Simulation summary

| Compound | Symmetry | System | Theory | Remark | Result | experiment |
|---|---|---|---|---|---|---|
| chalcopyrite copper gallium sulfide | #122 | - | DFT (r2SCAN) | - | cell length a 5.320 Å; c-axis length 10.51 Å | a = 5.36, c = 10.49 Å (chalcopyrite, 298 K) |
| TiO2 | I4/m | - | DFT (r2SCAN) | - | cell length a 8.698 Å; c-axis length 3.762 Å | a = 10.18, c = 2.97 Å (TiO2-H (hollandite)) |
| tetragonal Al2Se2Te | #109 | - | hybrid DFT (HSE06) | - | cell length a 7.321 Å; c-axis length 10.83 Å | - |
| orthorhombic Cu4Se5Te | #59 | - | DFT (r2SCAN) | - | cell length a 7.719 Å; lattice constant b 8.278 Å; c-axis length 6.562 Å | - |
| Ga4Al2P3As3 | Pm | - | DFT (r2SCAN) | - | cell length a 6.813 Å; lattice constant b 3.935 Å; c-axis length 9.642 Å | - |
| rhombohedral Ag3Co3Cu2 | #160 | substitutional manganese impurity at the copper site (next to 6 Co and 6 Cu), doped with 25% manganese | DFT (r2SCAN) | - | cell length a 2.696 Å; c-axis length 52.36 Å; average distance from the dopant site to its 12 nearest neighbors 2.623 Å; volumetric strain based on volume per atom 1.198 % | - |
| monoclinic Li7Mn5O12 | #10 | - | DFT (PBEsol) | - | cell length a 4.860 Å; lattice constant b 8.432 Å; c-axis length 5.007 Å | - |
| trigonal Al3As4Ga | #156 | - | DFT (r2SCAN) | - | cell length a 4.004 Å; c-axis length 13.17 Å | - |
| InGa4P5 | I-4 | Zn substituting for Ga, 1 in 12 | DFT (r2SCAN) | - | cell length a 8.766 Å; c-axis length 5.518 Å; average distance from the dopant site to its 4 nearest neighbors 2.360 Å; volumetric strain based on volume per atom -0.208 % | - |
| VTaO4 | I-4m2 | Cd substituting for V, 1 in 5 | DFT (r2SCAN) | - | cell length a 3.910 Å; c-axis length 9.880 Å; average distance from the dopant site to its 6 nearest neighbors 2.235 Å; volumetric strain based on volume per atom 3.721 % | - |
| rock-salt AgCl | Fm-3m | Co substituting for Ag, 1 in 16 | DFT (r2SCAN) | - | cell length a 5.520 Å; average distance from the dopant site to its 6 nearest neighbors 2.547 Å; volumetric strain based on volume per atom -1.316 % | - |
| rhombohedral potassium tribromide (KBr3) | #166 | - | hybrid DFT (HSE06) | - | cell length a 5.346 Å; c-axis length 23.35 Å; mass per unit volume 2.403 g/cm^3; mean nearest-neighbour (NN) spacing 2.745 Å; smallest interatomic separation 2.536 Å | - |
| chalcopyrite copper gallium telluride | - | substitutional molybdenum impurity at the copper site, 1/16 substitution | DFT (r2SCAN) | - | cell length a 6.045 Å; c-axis length 12.09 Å; average distance from the dopant site to its 4 nearest neighbors 2.616 Å; volumetric strain based on volume per atom 1.040 % | - |
| HfWSi | Pnma | In substituting for Si, 1 in 8 | DFT (r2SCAN) | - | cell length a 6.965 Å; lattice constant b 3.517 Å; c-axis length 8.244 Å; average distance from the dopant site to its 9 nearest neighbors 2.789 Å; volumetric strain based on volume per atom 2.377 % | - |
| FeCo5Al6 | Cmmm | - | DFT (r2SCAN) | - | cell length a 3.994 Å; lattice constant b 11.98 Å; c-axis length 5.652 Å; mass per unit volume 6.290 g/cm^3; mean nearest-neighbour (NN) spacing 2.437 Å; smallest interatomic separation 2.430 Å | - |
| tetragonal FrLiO4W | #82 | substitutional zinc impurity at the lithium site, 1/4 substitution | DFT (r2SCAN) | - | cell length a 6.010 Å; c-axis length 8.482 Å; average distance from the dopant site to its 4 nearest neighbors 1.946 Å; volumetric strain based on volume per atom 2.229 % | - |
| monoclinic Gd2GeO5 | #14 | substitutional sodium impurity at the germanium site, 1/4 substitution | DFT (PBEsol) | - | cell length a 9.490 Å; lattice constant b 7.086 Å; c-axis length 6.592 Å; average distance from the dopant site to its 4 nearest neighbors 2.276 Å; volumetric strain based on volume per atom -0.986 % | - |
| rhombohedral SSn5Te4 | #166 | - | DFT (PBEsol) | - | cell length a 4.374 Å; c-axis length 53.23 Å; mass per unit volume 6.416 g/cm^3; mean nearest-neighbour (NN) spacing 3.067 Å; smallest interatomic separation 2.915 Å | - |
| monoclinic C5Ge3Si8 | #8 | substitutional arsenic impurity at the germanium site (site 1 of 3), 1/6 substitution | DFT (r2SCAN) | - | cell length a 21.97 Å; lattice constant b 3.331 Å; c-axis length 6.032 Å; average distance from the dopant site to its 4 nearest neighbors 2.321 Å; volumetric strain based on volume per atom -0.017 % | - |
| α-molybdenum diboride | - | - | DFT (r2SCAN) | - | cell length a 3.018 Å; c-axis length 3.322 Å | a = 3.05 Å (AlB2 (C32) type, boron-deficient, near 70 at.% B, X-ray diffraction) |
| tetragonal RhTi2 | #139 | substitutional hafnium impurity at the rhodium site, 1/9 substitution | DFT (r2SCAN) | - | cell length a 3.109 Å; c-axis length 9.646 Å; average distance from the dopant site to its 8 nearest neighbors 2.761 Å; volumetric strain based on volume per atom 2.208 % | - |
| tetragonal GaGeMn | #129 | substitutional scandium impurity at the manganese site, 1/8 substitution | DFT (PBEsol) | - | cell length a 3.912 Å; c-axis length 5.890 Å; average distance from the dopant site to its 12 nearest neighbors 2.717 Å; volumetric strain based on volume per atom 4.258 % | - |
| cubic K2O6RuTa | #225 | substitutional molybdenum impurity at the tantalum site, 1/4 substitution | DFT (r2SCAN) | not the ground state | cell length a 7.862 Å; average distance from the dopant site to its 6 nearest neighbors 1.936 Å; volumetric strain based on volume per atom -0.980 % | - |
| monoclinic Cu2Ga2S3Te | #5 | - | DFT (r2SCAN) | - | cell length a 12.14 Å; lattice constant b 5.484 Å; c-axis length 5.515 Å | - |